SnCuO2 (space group P4mm); LDA; near-Fermi-level density of states (DOS, window half-width ≈ 0.2 eV) 0.427 states/eV per atom; ⟨v_F⟩ 3.310 10⁵ m/s
LiRuGa2 (space group Fm-3m); PBEsol; near-Fermi-level density of states (DOS, window half-width ≈ 0.2 eV) 0.436 states/eV per atom; ⟨v_F⟩ 6.910 10⁵ m/s
Sr2Pb3(100) (space group P4/mbm), 16.9 Å slab; PBE; near-Fermi-level density of states (DOS, window half-width ≈ 0.2 eV) 0.587 states/eV per atom
Li, film with its surfaces parallel to the (0001) planes, approximately 10 Å thick, with Au on the outermost Li sites; PBE; near-Fermi-level density of states (DOS, window half-width ≈ 0.2 eV) 0.336 states/eV per atom
beta-ZrSi (space group Cmcm), (010) surface, 14.8 Å film; LDA; near-Fermi-level density of states (DOS, window half-width ≈ 0.2 eV) 0.707 states/eV per atom
VNbC2(11-20) (space group P-6m2), 6.1 Å slab; PBEsol; near-Fermi-level density of states (DOS, window half-width ≈ 0.2 eV) 0.673 states/eV per atom
TaMoCN(11-20) (space group P3m1), 5.8 Å slab; PBEsol; near-Fermi-level density of states (DOS, window half-width ≈ 0.2 eV) 0.415 states/eV per atom
FeCoB2 (space group Pmn21); PBE; near-Fermi-level density of states (DOS, window half-width ≈ 0.2 eV) 0.597 states/eV per atom; DOS spin polarization near E_F -66.20 %; maximum spin magnetic moment on a single atom 1.212 Bohr magnetons
Bi2Te3-type In2Te3 (space group R-3m); LDA; near-Fermi-level density of states (DOS, window half-width ≈ 0.2 eV) 0.290 states/eV per atom
FeCo (space group P-6m2), (11-20) surface, 4.8 Å film; PBE (remark: doubtful); near-Fermi-level density of states (DOS, window half-width ≈ 0.2 eV) 2.691 states/eV per atom
RhCuAl2(010) (space group C2/m), 8.6 Å slab; PBEsol; near-Fermi-level density of states (DOS, window half-width ≈ 0.2 eV) 0.466 states/eV per atom
Li2CrO3 (space group Cc), (010) surface, 12.7 Å film; r2SCAN; near-Fermi-level density of states (DOS, window half-width ≈ 0.2 eV) 0.268 states/eV per atom; DOS spin polarization near E_F 100 %; maximum spin magnetic moment on a single atom 2.145 Bohr magnetons
ZrN(10-10) (space group P63/mmc), 8.2 Å slab; PBEsol (remark: doubtful); near-Fermi-level density of states (DOS, window half-width ≈ 0.2 eV) 0.358 states/eV per atom
PdAl2, film with its surfaces parallel to the (111) planes, slab thickness of about 14 Å; PBEsol (remark: doubtful); near-Fermi-level density of states (DOS, window half-width ≈ 0.2 eV) 0.408 states/eV per atom
NbSi2, film with its surfaces parallel to the (0001) planes, slab thickness of about 9 Å; r2SCAN; near-Fermi-level density of states (DOS, window half-width ≈ 0.2 eV) 0.710 states/eV per atom
NiCuAl2 (space group P4/mmm), (110) surface, 4.1 Å film; PBEsol; near-Fermi-level density of states (DOS, window half-width ≈ 0.2 eV) 0.375 states/eV per atom
VPBr (space group P63mc), 2D form, 1-layer-thick film; LDA; near-Fermi-level density of states (DOS, window half-width ≈ 0.2 eV) 1.045 states/eV per atom; maximum spin magnetic moment on a single atom 0.045 Bohr magnetons
TiMo(010) (space group Cmmm), 4.7 Å slab; PBE; near-Fermi-level density of states (DOS, window half-width ≈ 0.2 eV) 1.372 states/eV per atom
SrRu2As2(100) (space group I4/mmm), 8.3 Å slab; LDA; near-Fermi-level density of states (DOS, window half-width ≈ 0.2 eV) 0.783 states/eV per atom
face-centered cubic Ag(111), 16.4 Å slab; PBE+D3; near-Fermi-level density of states (DOS, window half-width ≈ 0.2 eV) 0.277 states/eV per atom
CaMnSi(100) (space group P4/nmm), 9.8 Å slab; PBE+D2; near-Fermi-level density of states (DOS, window half-width ≈ 0.2 eV) 0.787 states/eV per atom; DOS spin polarization near E_F -18.14 %; maximum spin magnetic moment on a single atom 2.401 Bohr magnetons
ZrTiSi2(010) (space group Pmc21), 10.3 Å slab; LDA; near-Fermi-level density of states (DOS, window half-width ≈ 0.2 eV) 0.734 states/eV per atom
NbC, (001) film, about 11 Å thick, with Mo for the outermost Nb; r2SCAN; near-Fermi-level density of states (DOS, window half-width ≈ 0.2 eV) 0.482 states/eV per atom
Cs2IrCl6 (space group Fm-3m), (111) surface, 17.5 Å film; PBE; near-Fermi-level density of states (DOS, window half-width ≈ 0.2 eV) 0.760 states/eV per atom; DOS spin polarization near E_F -86.26 %; maximum spin magnetic moment on a single atom 0.561 Bohr magnetons